Relaxed structures from a DFT study of a Si vacancy near the interface of Al2O3 on Si(001)

They can include metastable forms and reference structures, such as a clean host or a free molecule. Learned potentials proposed many of the starting structures, and made any amorphous part.

A periodic cell (Al54H4O93Si104), relaxed in r2SCAN:
255
Lattice="10.8885 0 0 0 10.8885 0 0.0498 0.3116 31.9149" pbc="T T T"
O 4.081 7.129 0.07
Si 8.393 2.578 0.511
Si 0.269 5.367 0.466
Si 5.144 5.956 0.52
Si 6.043 10.438 0.474
Si 10.715 0.437 0.639
Si 2.62 3.256 0.58
Si 7.778 8.782 0.611
Si 3.09 8.298 0.664
Si 6.888 1.357 1.819
Si 9.637 4.155 1.817
Si 1.437 6.997 1.769
Si 6.849 6.997 1.816
Si 1.456 1.611 1.862
Si 9.523 9.711 1.867
Si 4.109 4.389 1.952
Si 4.347 9.705 1.976
Si 5.525 2.861 3.112
Si 8.265 5.602 3.108
Si 0.063 8.328 3.144
Si 2.871 0.209 3.17
Si 8.23 0.155 3.325
Si 0.053 2.87 3.29
Si 2.722 5.685 3.296
Si 5.573 8.287 3.348
Si 6.89 4.239 4.492
Si 9.59 6.97 4.535
Si 1.449 9.711 4.5
Si 9.598 1.517 4.65
Si 4.177 1.564 4.569
Si 1.405 4.268 4.626
Si 4.136 6.982 4.649
Si 6.906 9.662 4.685
Si 0.1 0.142 5.934
Si 2.796 2.896 5.946
Si 8.219 2.909 5.942
Si 5.526 5.578 5.915
Si 2.775 8.37 5.945
Si 5.51 0.179 5.962
Si 0.043 5.631 5.955
Si 8.272 8.298 5.986
Si 1.437 1.516 7.309
Si 6.875 1.54 7.324
Si 4.165 4.246 7.298
Si 9.578 4.262 7.318
Si 6.872 6.939 7.312
Si 1.425 6.992 7.31
Si 4.136 9.706 7.321
Si 9.635 9.683 7.315
Si 2.776 0.158 8.691
Si 8.259 0.161 8.663
Si 0.053 2.876 8.663
Si 5.503 2.899 8.676
Si 2.804 5.613 8.652
Si 8.228 5.603 8.696
Si 0.08 8.341 8.691
Si 5.506 8.322 8.663
Si 4.144 1.526 10.019
Si 1.427 4.248 10.004
Si 4.158 6.956 10.049
Si 9.589 6.995 10.033
Si 6.889 9.682 10.017
Si 9.591 1.519 10.068
Si 6.869 4.241 10.053
Si 1.417 9.69 10.077
Si 5.541 0.187 11.349
Si 2.764 2.864 11.368
Si 8.195 2.866 11.426
Si 0.065 5.623 11.352
Si 5.552 5.622 11.428
Si 2.781 8.305 11.407
Si 8.23 8.331 11.422
Si 0.046 0.15 11.459
Si 4.18 4.187 12.685
Si 9.558 4.3 12.695
Si 4.202 9.697 12.664
Si 1.42 1.532 12.793
Si 6.845 1.492 12.828
Si 1.399 6.941 12.769
Si 6.92 6.975 12.842
Si 9.537 9.691 12.841
Si 10.854 2.946 14.049
Si 2.835 5.525 14.002
Si 5.543 8.427 14.096
Si 2.87 11.004 14.051
Si 5.463 2.867 14.165
Si 8.286 5.576 14.219
Si 10.892 8.281 14.156
Si 8.16 0.152 14.27
Si 4.164 6.975 15.256
Si 1.452 4.195 15.357
Si 1.453 9.681 15.357
Si 9.506 1.662 15.517
Si 6.845 4.196 15.539
Si 4.105 1.482 15.563
Si 9.608 6.949 15.675
Si 6.772 9.69 15.717
Si 0.466 0.604 16.405
Si 2.157 2.288 16.575
Si 5.698 5.903 16.646
Si 2.685 8.143 16.612
Si 0.526 5.809 16.75
Si 7.98 8.103 17.023
Si 5.59 0.436 17.106
Si 7.963 2.722 17.058
O 1.579 7.023 17.138
O 6.859 6.909 17.278
O 6.964 1.385 17.516
H 0.145 0.308 17.83
H 4.91 5.353 17.767
O 3.604 8.714 17.798
O 2.175 2.356 18.236
O 0.437 5.041 18.19
O 8.524 8.752 18.388
O 8.308 3.335 18.487
O 5.184 0.378 18.741
Al 1.6 0.846 19.287
Al 1.022 3.625 19.26
O 1.488 10.021 19.273
Al 7.013 0.874 19.43
Al 3.737 8.248 19.457
O 8.772 0.594 19.606
O 2.462 4.652 19.636
O 5.436 7.594 19.609
O 0.326 2.038 19.688
O 5.372 4.695 19.836
Al 1.146 6.041 19.768
O 7.913 5.586 19.879
Al 8.641 9.611 19.939
O 2.245 7.463 19.994
Al 6.248 6.127 20.064
O 10.685 7.206 20.098
Al 7.66 3.753 20.174
O 6.582 2.293 20.327
O 6.904 10.14 20.314
Al 4.418 0.204 20.437
Al 0.852 8.775 20.357
O 2.871 1.046 20.518
O 0.199 4.689 20.55
Al 9.821 1.571 20.643
Al 3.876 4.412 20.607
Al 9.134 6.586 20.728
O 4.278 9.391 20.697
O 10.166 9.619 20.805
Al 6.019 8.694 20.977
O 8.084 8.078 21.091
O 9.078 3.103 21.19
O 4.114 3.012 21.655
O 6.111 6.597 21.805
O 5.24 0.716 21.928
O 3.404 5.483 22.032
O 10.595 0.905 22.057
Al 2.743 1.928 22.057
Al 5.843 2.494 22.093
O 6.935 4.042 22.072
O 1.368 9.191 22.116
Al 10.476 4.383 22.167
O 1.48 3.167 22.334
O 9.094 5.654 22.264
Al 10.622 10.007 22.525
O 6.21 9.12 22.74
Al 4.66 6.442 22.774
O 7.374 1.652 22.92
Al 8.201 8.414 22.895
Al 6.674 10.914 22.909
Al 8.326 3.106 23.002
Al 2.181 4.637 23.02
O 0.725 5.595 23.067
Al 7.222 5.555 23.127
O 9.991 8.28 23.184
O 8.352 10.191 23.236
O 2.104 0.912 23.323
O 3.98 7.938 23.256
Al 2.425 8.734 23.406
O 10.066 3.132 23.487
Al 0.371 1.735 23.572
O 5.33 2.745 23.991
O 5.489 5.549 24.008
Al 10.895 6.968 23.96
O 7.642 7.136 23.983
O 7.953 4.335 24.345
Al 4.972 9.174 24.267
O 10.711 10.805 24.257
O 2.995 4.059 24.445
O 5.769 10.81 24.511
O 1.464 7.82 24.586
O 3.216 9.771 24.652
Al 4.747 4.201 24.762
Al 9.093 10.482 24.839
Al 2.176 0.41 25.07
Al 5.1 1.412 25.083
O 1.016 1.994 25.351
O 10.237 6.152 25.371
O 3.462 1.52 25.616
Al 8.85 5.086 25.624
Al 7.354 7.683 25.668
O 5.65 8.263 25.653
O 8.514 9.051 25.704
Al 2.288 3.12 25.894
O 8.537 0.621 26.185
Al 1.957 8.378 26.231
O 1.447 10.17 26.418
O 4.496 4.398 26.537
O 1.796 4.903 26.492
O 7.694 6.107 26.478
O 5.857 2.023 26.581
O 3.408 7.378 26.84
O 9.86 4.284 26.884
Al 0.286 5.709 26.935
Al 7.343 1.384 27.186
Al 3.274 5.62 27.157
O 0.731 7.5 27.191
Al 5.116 8.091 27.428
Al 8.205 9.759 27.367
O 2.824 2.817 27.633
Al 4.69 2.866 27.686
O 7.204 8.306 27.668
Al 0.411 10.877 27.689
Al 9.681 2.998 28.015
O 9.93 9.743 27.953
O 7.971 2.657 28.188
Al 7.562 6.619 28.198
O 7.038 10.898 28.222
O 10.595 1.52 28.332
O 5.633 6.564 28.331
O 4.647 9.427 28.384
Al 10.613 8.149 28.496
O 9.347 6.971 28.621
O 4.434 1.361 28.841
O 0.509 5.356 28.79
Al 2.695 1.611 28.892
O 1.79 10.992 28.891
O 5.579 3.778 28.97
O 3.255 5.26 28.998
Al 5.43 10.757 29.112
O 7.934 5.221 29.296
Al 4.986 5.391 29.444
Al 7.254 3.635 29.517
Al 9.742 5.465 29.616
O 9.95 3.542 29.7
Al 1.763 4.514 29.665
O 1.644 2.706 29.917
O 0.614 8.58 29.865
Al 10.853 2.04 30.131
Al 1.447 9.96 30.312
O 5.737 10.892 30.831
O 0.405 0.409 31.002
O 7.543 3.161 31.138
O 5.55 5.533 31.055
H 8.247 8.717 31.143
O 10.247 6.07 31.175
H 3.529 2.972 31.44
O 2.663 9.654 31.456
O 1.623 4.698 31.606
O 9.784 1.96 31.846

A periodic cell (Al108H8O186Si207, charge +2), relaxed in HSE06:
509
Lattice="10.8885 10.8885 0 -10.8885 10.8885 0 0.0498 0.3116 31.9149" pbc="T T T"
O 1.601 15.14 0.031
O 1.34 4.203 0.093
O 3.93 7.127 0.065
O -6.688 7.285 0.212
Si -2.54 2.572 0.546
Si 5.004 5.947 0.5
Si -5.74 5.992 0.532
Si 6.012 10.379 0.494
Si 0.358 16.127 0.534
Si 0.16 5.287 0.557
Si 7.737 8.711 0.639
Si -0.219 0.451 0.677
Si 2.47 3.172 0.737
Si 2.933 8.274 0.722
Si -7.697 8.454 0.743
Si 2.675 14.081 0.715
Si -0.308 11.846 0.898
O -1.239 13.23 0.908
Si -2.872 8.647 0.957
Si 6.803 6.875 1.779
Si 1.324 6.953 1.833
Si 6.878 12.186 1.831
Si -1.008 14.701 1.849
Si 1.485 17.907 1.798
Si -1.371 4.149 1.912
Si -4.045 6.929 1.935
Si 9.489 9.672 1.87
Si -1.238 9.878 1.948
Si 1.372 1.533 2.016
Si 4.005 4.368 1.974
Si 4.325 9.601 1.982
Si -4.81 11.714 1.994
Si 4.189 15.264 1.986
Si 1.582 12.485 2.072
Si -6.498 9.917 2.193
Si -2.658 16.212 2.969
Si 0.062 8.347 3.244
Si -5.571 13.69 3.18
Si 5.56 13.714 3.158
Si 0.022 19.152 3.153
Si -2.66 5.565 3.271
Si 2.642 5.66 3.349
Si 5.564 8.179 3.345
Si -2.867 10.997 3.277
Si 2.921 10.986 3.264
Si 8.207 10.988 3.347
Si 2.743 16.545 3.307
Si -0.039 2.847 3.365
Si -5.348 8.318 3.437
Si -8.169 11.039 3.377
Si 0.194 13.702 3.527
Si -1.346 17.691 4.439
Si -4.052 15.004 4.469
Si -4.028 4.183 4.599
Si -1.324 6.984 4.612
Si -9.553 9.608 4.611
Si 1.469 9.666 4.596
Si -1.368 12.349 4.639
Si 4.203 12.408 4.611
Si -1.351 1.468 4.707
Si 1.337 4.239 4.679
Si -6.775 6.937 4.69
Si 4.102 6.926 4.671
Si 6.882 9.583 4.68
Si -6.857 12.431 4.708
Si -4.014 9.634 4.792
Si 1.486 15.173 4.753
Si -5.397 16.385 5.906
Si -2.635 19.068 5.938
Si 0.028 0.093 6.004
Si -2.694 2.861 6.024
Si -5.388 5.546 5.979
Si 0.014 5.619 6.017
Si -8.148 8.317 6.002
Si 2.778 8.309 6.012
Si 0.04 10.976 5.95
Si 5.521 11.009 5.991
Si -5.443 11.053 6.03
Si -2.723 13.736 5.962
Si 2.834 13.736 6.012
Si 0.018 16.495 5.98
Si 2.696 2.892 6.056
Si -2.633 8.277 6.077
Si 4.133 4.216 7.34
Si 1.396 12.375 7.311
Si -1.334 15.1 7.316
Si -4.044 17.757 7.295
Si -1.313 20.479 7.323
Si 1.367 1.469 7.375
Si -1.337 4.236 7.368
Si -4.047 6.908 7.367
Si 1.412 6.955 7.367
Si -6.796 9.666 7.371
Si -1.266 9.655 7.382
Si 4.132 9.671 7.353
Si -4.047 12.39 7.371
Si 6.855 12.37 7.377
Si 4.161 15.097 7.37
Si 1.39 17.835 7.36
Si 0.014 2.847 8.721
Si -2.683 5.575 8.742
Si 2.79 5.581 8.703
Si -5.414 8.292 8.707
Si 0.07 8.308 8.741
Si 5.5 8.27 8.67
Si -8.15 11.014 8.735
Si -2.654 11.021 8.707
Si 2.746 11.011 8.698
Si 8.234 10.98 8.692
Si 0.029 13.731 8.68
Si 5.497 13.744 8.727
Si -5.416 13.758 8.713
Si -2.684 16.446 8.697
Si 2.773 16.456 8.695
Si 0.05 19.196 8.723
Si 1.409 4.212 10.038
Si 6.865 9.63 10.039
Si -4.021 9.651 10.049
Si -6.77 12.382 10.046
Si 4.11 12.379 10.035
Si 1.397 15.095 10.032
Si -1.327 17.839 10.044
Si -1.328 1.469 10.093
Si -4.036 4.207 10.09
Si -6.761 6.922 10.078
Si 4.148 6.931 10.071
Si -1.317 6.966 10.067
Si -9.504 9.657 10.109
Si 1.407 9.667 10.105
Si -1.314 12.383 10.092
Si -4.037 15.101 10.068
Si -5.357 5.593 11.45
Si 0.053 5.596 11.376
Si -8.131 8.277 11.431
Si -2.674 8.307 11.449
Si 2.775 8.283 11.426
Si 5.516 11.038 11.357
Si -5.365 11.051 11.371
Si -8.141 13.722 11.397
Si -2.708 13.735 11.443
Si 2.74 13.716 11.39
Si 8.178 13.718 11.45
Si -5.345 16.487 11.444
Si 0.043 16.482 11.368
Si -2.675 19.183 11.44
Si 0.027 0.123 11.489
Si 0.035 11.017 11.48
Si -1.344 4.271 12.701
Si -6.705 9.672 12.674
Si 4.189 9.671 12.68
Si 4.154 15.049 12.693
Si -6.721 15.056 12.691
Si -1.345 15.166 12.708
Si 1.389 6.923 12.781
Si 6.821 12.35 12.831
Si -9.484 12.393 12.816
Si -4.056 12.362 12.835
Si 1.407 12.391 12.82
Si 1.376 17.804 12.784
Si -3.986 6.95 12.854
Si -1.362 9.673 12.852
Si 9.518 9.662 12.851
Si -3.981 17.835 12.859
Si 2.831 5.51 14.006
Si 2.821 16.392 14.01
Si -0.047 2.93 14.057
Si -5.36 8.41 14.103
Si 5.531 8.407 14.108
Si -8.027 10.98 14.063
Si 2.863 10.973 14.068
Si -0.044 13.819 14.059
Si -2.606 5.555 14.219
Si -0.005 8.265 14.162
Si -5.434 13.747 14.166
Si 5.445 13.736 14.162
Si -2.602 16.448 14.229
Si -0.015 19.149 14.167
Si -2.732 11.029 14.272
Si 8.146 11.019 14.272
Si 1.444 4.183 15.348
Si -6.736 6.956 15.256
Si 4.156 6.955 15.265
Si -9.449 9.657 15.354
Si 1.445 9.651 15.367
Si 1.442 15.066 15.364
Si -1.395 1.643 15.51
Si -1.385 12.534 15.516
Si -4.046 15.078 15.524
Si 6.834 15.074 15.514
Si 4.104 12.35 15.557
Si -6.788 12.362 15.551
Si -1.288 6.932 15.673
Si -4.116 9.681 15.704
Si 6.772 9.67 15.716
Si -1.288 17.818 15.689
Si -10.424 11.483 16.391
Si 0.468 11.478 16.403
Si -5.187 5.895 16.633
Si 5.704 5.892 16.642
Si 2.675 8.115 16.625
Si -8.74 13.17 16.551
Si 2.161 13.161 16.561
Si 2.673 19.013 16.606
Si 0.516 5.79 16.75
Si 0.523 16.683 16.762
Si -2.911 8.101 17.017
Si -2.921 13.616 17.034
Si 7.949 13.608 17.027
Si -2.911 18.982 17.036
Si -5.282 11.326 17.073
Si 5.603 11.308 17.09
O 1.573 17.897 17.143
O 1.572 6.996 17.167
O -4.034 6.909 17.264
O -4.032 17.787 17.293
O -3.909 12.273 17.494
O 6.972 12.261 17.497
H 0.157 0.319 17.826
H 4.918 5.329 17.755
O -7.304 8.719 17.783
O 3.594 8.703 17.8
H 0.156 11.19 17.832
H 4.932 16.225 17.76
O 2.143 2.36 18.212
O 0.417 5.023 18.192
O 2.194 13.24 18.222
O 0.443 15.93 18.216
O -2.372 8.753 18.387
O 8.519 8.756 18.4
O -2.623 3.35 18.452
O -2.591 14.238 18.462
O 5.216 11.249 18.727
O -5.684 11.275 18.703
Al 1.063 3.626 19.25
Al 1.08 14.513 19.246
O -9.397 10.03 19.287
O 1.51 10.037 19.29
Al -9.284 11.74 19.276
Al 1.637 11.744 19.284
Al -7.165 8.272 19.439
Al -3.855 11.79 19.389
Al 7.039 11.78 19.398
Al 3.744 8.277 19.462
O 2.503 4.683 19.564
O -5.465 7.618 19.591
O 5.449 7.629 19.614
O -2.096 11.503 19.596
O 8.795 11.505 19.604
O 2.515 15.552 19.598
O 0.361 2.048 19.742
Al 1.166 6.061 19.703
O 0.366 12.938 19.687
O -2.98 5.628 19.822
O -5.461 15.618 19.809
O 5.428 15.578 19.824
Al 1.169 16.931 19.757
Al -2.239 9.65 19.919
Al 8.661 9.642 19.936
O -2.947 16.507 19.867
Al -4.64 6.16 20.019
O -0.199 7.215 20.047
O 2.253 7.481 19.994
Al -4.606 17.06 20.035
O 2.25 18.36 19.993
Al -3.277 3.786 20.115
Al -3.237 14.672 20.132
O -0.189 18.092 20.11
Al 0.866 8.778 20.342
O -3.984 10.185 20.296
O 6.927 10.178 20.329
O -4.293 13.197 20.297
O 6.577 13.181 20.306
Al -6.44 11.103 20.375
Al 4.479 11.099 20.421
Al 0.86 19.667 20.357
Al 3.911 4.458 20.542
O 2.931 11.94 20.496
O -7.975 11.954 20.463
O 0.3 4.703 20.566
Al -1.786 6.67 20.636
Al -1.042 12.488 20.62
Al 3.917 15.302 20.578
O 0.303 15.554 20.586
Al -1.067 1.605 20.653
O -6.603 9.413 20.668
O 4.307 9.406 20.71
Al -1.756 17.528 20.72
O -0.711 9.62 20.799
O -0.707 20.539 20.819
Al -4.869 8.732 20.942
Al 6.05 8.723 20.975
O -1.834 3.152 21.124
O -2.82 8.132 21.057
O -2.798 19.003 21.092
O -1.81 14.016 21.157
O -6.733 13.95 21.572
O 4.151 13.915 21.64
O -4.777 6.616 21.769
O 6.134 6.624 21.792
O -5.681 11.641 21.893
O 5.258 11.617 21.941
O 3.421 5.521 21.987
O -0.26 11.811 22.033
Al -8.02 12.805 22.014
Al -5.036 13.404 22.03
O -3.949 14.949 22.045
O 6.935 14.952 22.041
O 3.419 16.37 22.008
O -0.351 0.948 22.13
Al -0.48 4.549 22.105
O 1.387 9.181 22.117
Al 2.839 12.773 22.055
Al 5.875 13.385 22.058
Al -0.451 15.313 22.142
O 1.377 20.067 22.111
O -1.828 5.753 22.179
O -1.795 16.573 22.242
O 1.584 3.15 22.335
O 1.557 13.976 22.408
Al -0.219 10.031 22.5
Al -0.228 20.909 22.537
Al 4.67 6.482 22.74
O -4.699 9.148 22.713
O 6.268 9.139 22.75
Al 4.662 17.357 22.736
Al -2.542 3.148 22.929
Al 2.164 4.697 22.941
Al 8.208 8.439 22.903
Al -2.681 8.458 22.856
Al -4.252 10.941 22.888
Al 6.722 10.937 22.923
O -3.556 12.573 22.914
O 7.403 12.569 22.901
O 0.717 5.67 23.038
Al -2.563 14.002 22.96
Al 2.187 15.519 22.977
Al -3.659 5.594 23.063
Al -3.663 16.46 23.093
O 0.727 16.466 23.061
O -0.896 8.334 23.191
O -2.561 10.232 23.204
O -0.894 19.155 23.161
O -6.922 7.949 23.259
O 4.007 7.978 23.271
O 8.403 10.209 23.311
O 2.194 11.737 23.309
O -8.746 11.821 23.261
Al 0.495 1.975 23.383
O -0.787 3.28 23.369
Al 2.449 8.781 23.421
O -0.815 14.04 23.434
Al 2.398 19.608 23.417
Al 0.448 12.685 23.494
O -3.238 7.167 23.924
O -5.691 13.616 23.921
Al 0.008 17.852 23.93
Al 0.032 7.044 23.964
O 5.33 13.637 23.964
O -5.407 16.451 23.971
O 5.503 16.474 23.975
O -3.221 18.023 23.985
Al -5.948 9.184 24.245
O -0.126 10.813 24.234
O -2.898 4.384 24.278
Al 5.016 9.18 24.287
O -2.938 15.231 24.305
O 0.002 21.518 24.302
O 2.93 4.19 24.435
O -5.217 10.833 24.465
O 5.775 10.825 24.504
O 3.004 15.062 24.461
O 1.477 7.881 24.613
O 1.453 18.678 24.596
O -7.755 9.759 24.684
O 3.232 9.757 24.739
Al -6.181 15.099 24.668
Al 4.781 15.107 24.691
Al -1.759 10.488 24.769
Al 9.238 10.409 24.881
Al -8.936 11.274 24.991
Al -5.953 12.293 25.015
Al 2.197 11.333 25.066
Al 5.134 12.319 25.07
O 0.939 2.09 25.2
O 1.088 12.93 25.273
O -0.614 6.212 25.383
O -0.625 17.039 25.355
Al -1.998 5.099 25.572
Al -3.509 7.696 25.598
O -5.197 8.309 25.624
O -2.365 9.066 25.644
O -7.577 12.43 25.62
O 3.499 12.462 25.64
Al -2.026 15.972 25.571
Al 7.421 7.668 25.676
O 5.738 8.293 25.663
Al 2.255 3.122 25.784
O 8.611 8.998 25.751
Al 2.38 14.003 25.825
O -2.356 11.528 26.076
Al 2.037 8.475 26.23
O 8.625 11.441 26.22
Al 1.951 19.313 26.215
O -3.156 6.135 26.415
O -6.41 15.261 26.444
O -9.485 10.195 26.48
O 1.53 10.272 26.497
O -5.117 12.897 26.48
O 4.553 15.246 26.471
O -3.142 16.983 26.49
O 1.802 4.915 26.628
O 5.922 12.888 26.561
O 1.872 15.754 26.678
O 3.455 18.337 26.743
O -1.028 4.266 26.822
O 3.485 7.443 26.757
O -1.022 15.138 26.784
Al 0.263 16.619 26.915
Al 3.379 5.712 27.022
Al 0.253 5.829 26.962
Al -3.589 12.29 27.002
Al 3.463 16.607 27.036
Al 7.401 12.227 27.176
O 0.766 18.378 27.234
O 0.819 7.61 27.271
Al -2.682 9.792 27.271
Al -5.705 8.125 27.386
Al 5.218 8.111 27.433
Al 8.256 9.725 27.394
O -8.174 13.772 27.649
Al -6.214 13.781 27.603
O -3.638 8.326 27.66
O 7.257 8.275 27.705
Al 0.415 10.907 27.703
O 2.837 13.741 27.669
Al 4.789 13.757 27.665
Al -10.499 10.838 27.784
O -0.969 9.803 27.858
Al -1.275 13.897 27.931
Al -1.211 2.998 27.982
O -2.976 13.557 28.02
Al -3.267 6.622 28.134
O -3.874 10.932 28.068
O -0.949 20.581 28.051
O -5.225 6.558 28.222
O 7.079 10.872 28.226
O -0.227 12.502 28.174
O 7.975 13.529 28.169
Al -3.278 17.459 28.225
O -0.268 1.533 28.33
O 5.679 6.55 28.303
O -6.215 9.419 28.374
O 4.691 9.423 28.384
O -1.454 6.938 28.532
Al -0.302 8.238 28.515
Al -0.243 18.989 28.578
Al 1.877 4.231 28.72
O 0.489 5.289 28.712
O -6.496 12.266 28.724
Al 1.941 15.138 28.656
O 0.447 16.057 28.687
O -1.494 17.776 28.69
O 3.305 5.286 28.795
O 4.476 12.23 28.784
O 3.355 16.194 28.806
O -9.097 10.958 28.947
Al -8.225 12.46 28.889
Al 2.765 12.459 28.941
O -5.331 14.674 28.88
Al -5.446 10.803 28.954
O 5.629 14.679 28.962
Al 5.486 10.734 29.123
O 1.645 11.096 29.106
O -2.929 5.255 29.267
Al 4.968 5.391 29.393
Al -3.665 14.431 29.429
O -2.954 16.025 29.352
Al 5.027 16.308 29.392
Al 7.322 14.537 29.518
Al -1.09 5.44 29.623
O -0.998 3.533 29.674
O -1.084 14.303 29.695
Al -1.101 16.244 29.675
O 1.642 2.753 29.816
O 1.733 13.698 29.789
Al 0.114 13.035 29.916
O 0.628 19.473 29.942
O 0.222 8.87 30.002
Al -0.021 2.11 30.162
Al -9.448 9.974 30.4
Al 1.117 10.165 30.564
O -5.009 11.08 30.668
O 5.71 10.872 30.847
O -3.77 13.458 30.882
O -10.468 11.358 31.045
O -5.478 16.397 31.038
O 5.502 16.546 31.017
O -0.657 6.038 31.198
H 8.22 8.678 31.168
O 0.073 11.75 31.174
O 7.531 14.095 31.16
O -0.567 16.779 31.23
O -8.176 9.736 31.501
H -3.442 9.502 31.636
O 2.338 9.699 31.644
Si -4.455 12.231 31.579
H -7.569 13.719 31.573
H 3.468 13.663 31.567
O -1.111 2.002 31.883
